Simulation summary

crystal, system, method, remark, ¹⁷O NMR quadrupolar coupling parameter C_Q [MHz], η (EFG)
amorphous In-Zn-O with In:Zn = 1:2, "O atom (bonded to 2 In and 2 Zn; 3.36 Å from the defect) at interstitial H (charge +1; as a hydroxyl; nearest metals Zn at 2.5 Å, Zn at 2.5 Å, Zn at 2.7 Å, Zn at 2.7 Å and In at 2.8 Å)", r²SCAN, such values missed their lab check; a learned potential made the glass, 3.46, 0.40